Formula	Functional	Result
oxygen diffusion along O–V(replacing Si⁴⁺)–CH<sub>2</sub>(replacing O) around site 63 in a-SiO<sub>2</sub> with an O vacancy (Si–O–Si bond angles of 127° and 147°)	HSE06 (VASP, on a learned potential's structure)	migration barrier 0.39 eV
oxygen on a monolayer of Rh on Ru(0001), after 10 L of O2 at 500 K	kinetic Monte Carlo on BEEF-vdW (VASP, hop ceiling: 0.3)	oxygen coverage 0.34 ML
O/Ag/Ag/Au(111)	the mean of r2SCAN and BEEF-vdW	O adsorption energy at 1/4 ML -0.40 eV; change in work function at 1/4 ML 1.27 eV; energy of swapping the top two layers under oxygen 0.00 eV/atom
O on Ru–Tc–Ru(0001) under +3% strain	the mean of r2SCAN and BEEF-vdW	O adsorption energy at 1/4 ML -3.06 eV; energy of swapping the top two layers under oxygen -0.22 eV/atom